* pristine RuAl(110), O atom (in C6H15O3Si; bonded to C and Si) of reacted Si(OEt)4 (split into C6H15O3Si (on Al and Ru) and C2H5O (on Al and Ru)), coverage 1.00 per nm²: RPBE ΔSCF on r2SCAN+rVV10 geometries (remark: not checked against measurements; other products may be lower; the hole is probably overscreened in this small cell) core-level O 1s binding-energy shift (relative to O bonded to C and Si in gaseous Si(OEt)4, after adding the adsorbate-free surface's work function) -0.80 eV
* amorphous InGaZnO4 (cooled at 3 K/ps), O atom (neighbours Ga at 1.83 Å (which has 5 O), In at 2.11 Å (5 O), In at 2.20 Å (6 O)), defect-free, quenched sample 1: LAK ΔSCF on r2SCAN geometries (remark: not checked against measurements; a learned potential made the glass) O 1s chemical shift in binding energy, referenced to the average of all O sites in the defect-free film -0.82 eV
* amorphous Si3N4 with 4.3 NH2 and 4.3 NH per nm², O atom (bonded to C, and to Si of the surface) of intact adsorbed MeCHO, coverage 0.86 per nm²: HSE06 ΔSCF on r2SCAN+rVV10 geometries (remark: not checked against measurements; one small patch, and a learned potential made the glass; the surface is metastable, as it has a lower form; at best metastable, as a reacted form is lower) core-level O 1s binding-energy shift (relative to O bonded to C in gaseous MeCHO) -3.44 eV
* amorphous indium gallium zinc oxide with an atomic ratio of In:Ga:Zn = 4:1:1, O atom (neighbours Ga at 1.88 Å (which has 5 O), In at 2.03 Å (5 O), In at 2.15 Å (6 O); 2.77 Å from the defect) at interstitial H (charge -1; as H on metal; nearest metals Zn at 1.8 Å, In at 1.8 Å, In at 2.8 Å, Ga at 2.9 Å and In at 3.0 Å): HSE06 ΔSCF on r2SCAN geometries (remark: not checked against measurements; a learned potential made the glass; usually not the lowest form at this charge; without the cell's charged background, about 0.2 eV higher per unit of positive charge) O 1s chemical shift in binding energy, referenced to the average of all O sites in the defect-free film -0.05 eV
* anatase (TiO2), complex of Al substituting for Ti and H in an interstitial position, charge 0, atom: O with 2 Ti at 1.90 to 1.91 Å and 1 Al at 1.91 Å, 1.9 Å from the defect: r2SCAN ΔSCF (remark: such values missed their lab check) change in oxygen 1s binding energy from its perfect-crystal value -0.07 eV, O 1s initial-state CLS vs. defect-free bulk -0.32 eV, final-state contribution to the O 1s core-level shift relative to the perfect crystal 0.25 eV
* clean (111) surface of rhodium, O atom (in H2O; bonded to 2 H, and to Rh of the surface) of reacted H2O2 (split into O (on Rh) and H2O (on Rh)), coverage 1.01 per nm²: RPBE ΔSCF on r2SCAN+rVV10 geometries (remark: not checked against measurements; other products may be lower) ΔE_B(O 1s) relative to H2O2(g) (O bound to H and O) after adding Φ of the adsorbate-free surface -2.79 eV
* bilayer of a-HfO2 on top of a-In2O3, O atom (bonded to 3 Hf at 2.06 to 2.21 Å; 1.4 Å into the amorphous HfO2 from the interface) in a stack: PBEsol ΔSCF on HSE06 geometries (remark: atoms' shifts narrowly missed their lab check; one small model of the interface; includes this model's interface dipole) O 1s binding energy shift relative to the average inside the amorphous In2O3 0.22 eV, O 1s BE shift due to initial-state effects, relative to the average BE inside the a-In2O3 layer -0.17 eV, ΔBE(O 1s) from final-state screening (vs. a-In2O3 interior average) 0.39 eV
* amorphous indium-zinc oxide (1:3 In:Zn), O atom (neighbours Zn at 1.98 Å (which has 4 O), Zn at 2.00 Å (4 O), Zn at 2.06 Å (4 O), Zn at 2.09 Å (4 O)), defect-free, quenched sample 1: HSE06 ΔSCF on r2SCAN geometries (remark: not checked against measurements; a learned potential made the glass) O 1s chemical shift in binding energy, referenced to the average of all O sites in the defect-free film -0.09 eV
* hydroxylated α-Al2O3(0001) (15.3 bridging OH/nm²), O atom (in a molecule with no bond to the surface; bonded to H and C; donating an H bond to O) of intact adsorbed HCOOH, coverage 0.73 per nm²: PBEsol ΔSCF on r2SCAN+rVV10 geometries (remark: not checked against measurements) O 1s binding energy shift relative to O bonded to H and C in gas-phase HCOOH -2.99 eV
* monoclinic HfO2(010) sandwiched between TiN(001) electrodes, O atom (bonded to 3 Hf at 2.04 to 2.16 Å; 3.1 Å from the defect's centre; 4.4 Å into the monoclinic HfO2(010) from the electrode's outer plane) at N on O's site (2.1 Å into the monoclinic HfO2(010) from the electrode's outer plane) in a stack: PBEsol ΔSCF on r2SCAN geometries (remark: atoms' shifts narrowly missed their lab check; one small model of the interface; the stack has a lower, rebuilt form; includes a wider rearrangement of the stack; atoms move off their sites; the shift's zero is unsure by a few tenths of an eV) O 1s core-level shift relative to the mean binding energy 3 to 5.5 Å from the metal in defect-free monoclinic HfO2(010) 0.70 eV, initial-state part of the O 1s XPS chemical shift, measured from the mean line position 3–5.5 Å away from the metal in (010)-oriented monoclinic HfO2 with the defect absent 0.69 eV, O 1s core-level shift due to final-state effects, taking as reference the mean line 3 to 5.5 Å from the metal in the defect-free monoclinic HfO2(010) film 0.01 eV
* SiO2 on (111)-oriented Si, O atom (bonded to 2 Si at 1.61 to 1.64 Å with an angle of 151°; 4.1 Å from the defect's centre; 0.9 Å into the amorphous SiO2 from the interface) at a Si dangling bond (backed by three Si, a centre of the Pb family) (charge +1; 1.2 Å into the Si from the interface) in a stack: r2SCAN ΔSCF on HSE06 geometries (remark: atoms' shifts narrowly missed their lab check; one small model of the interface; a final state kept from drawing electrons into an empty level) O 1s CLS vs. the same atom with the defect absent 0.29 eV
* Al2O3/GaN(0001) stack, O atom (bonded to 3 Al at 1.74 to 1.88 Å; 2.7 Å from the defect's centre; 2.9 Å into the amorphous Al2O3 from the interface at the Ga face (0001) of GaN) at an O vacancy (charge 0; 4.8 Å into the amorphous Al2O3 from the interface at the Ga face (0001) of GaN) in a stack: HSE06 ΔSCF (remark: atoms' shifts narrowly missed their lab check; one small model of the interface; the glass has partly ordered) O 1s XPS peak shift toward higher binding energy from the average position inside the amorphous Al2O3 before the defect is introduced -0.92 eV